Calculated properties

r2SCAN with semicore states gives a Zn atom (bonded to 4 O at 1.93 to 2.04 Å) in amorphous InGaZnO4 generated with a cooling rate of 270 K/ps (non-defective cell, melt-quench realization 2) (remark: such values missed their lab check; a learned potential made the glass) a nuclear quadrupole coupling constant C_Q of ⁶⁷Zn of -23.1 MHz.